α-CdP2(100) on an orthorhombic Bi2SiO5(100) substrate by r2SCAN+rVV10 => shortest distance across 2.29 Å, interface dipole -1.25 eV
rhombohedral TlSbTe2(10-14) on a cubic CsPbCl3(100) substrate, fit 2 by r2SCAN+rVV10 => work of separation 0.365 J/m², shortest distance across 3.34 Å, interface dipole 0.310 eV
monoclinic NbAs2(001) on a rhombohedral SrCN2(01-12) substrate by r2SCAN+rVV10 (remark: this method failed a lab check: work of separation) => work of separation 1.16 J/m²
orthorhombic Ag2GeO3(010)/rhombohedral Al2O3(01-12) by r2SCAN+rVV10 with HSE06 band edges => valence offset (film less substrate) 1.66 eV, conduction offset (film less substrate) -5.30 eV
cubic Si(110)/rhombohedral SrCN2(01-12), fit 2 by r2SCAN+rVV10 with HSE06 band edges => valence offset (film less substrate) 3.00 eV, conduction offset (film less substrate) -0.296 eV
F-43m TbNiSb(110) on P21/m HfSe3(001), fit 2 by r2SCAN+rVV10 with HSE06 band edges (remark: 4f levels left out) => valence offset (film less substrate) 0.739 eV, conduction offset (film less substrate) 0.359 eV
PbSn in contact with HfO2 by DFT (r2SCAN) (remark: a learned potential made the glass) => work function of the parted electrode 3.98 eV, unrelaxed work of separation 0.377 J/m²
wurtzite-derived Mg2PN3(100) with a cubic MgAg(110) overlayer by r2SCAN+rVV10 with HSE06 band edges (remark: this method failed a lab check: a barrier's change between two metals on one substrate) => electron barrier 3.17 eV, hole barrier 1.98 eV
GdSi deposited on Ga2AsSb(110) by DFT (r2SCAN) => interface energy -0.0135 J/m²
orthorhombic P(010)/cubic GaAs(110) by r2SCAN+rVV10 with HSE06 band edges => valence offset (film less substrate) 0.568 eV, conduction offset (film less substrate) -0.345 eV
C49 ZrSi2(010) on a columbite CaNb2O6(010) substrate by r2SCAN+rVV10 => shortest distance across 2.05 Å, interface dipole -0.407 eV
tetragonal TiGa3(112) on a cubic PrN(100) substrate by r2SCAN+rVV10 => shortest distance across 1.92 Å, interface dipole 1.50 eV
Pm-3m LiTl(110) on Fm-3m PbS(110) by r2SCAN+rVV10 (remark: this method failed a lab check: work of separation) => work of separation 0.961 J/m²
rhombohedral PdCoO2(0001) on a cubic PtP2(100) substrate by r2SCAN+rVV10 (remark: this method failed a lab check: work of separation) => work of separation 4.09 J/m²
interface between V(110) and S-terminated Ti2SC(0001) by r2SCAN+rVV10 => work of separation 3.77 J/m², work of adhesion (at most twice the metal's surface energy) 3.77 J/m², contact angle 73.1 degrees, spacing 1.75 Å
P63/mmc Tb(0001) on R-3m Bi2Se3(0001) by r2SCAN+rVV10 with HSE06 band edges (remark: this method failed a lab check: a barrier's change between two metals on one substrate; 4f levels left out) => hole barrier 1.03 eV